* Ga₁₈Mg₁₁S₃₆ (space group P1, No. 1): r2SCAN shear modulus 20 GPa, Young's modulus E 50 GPa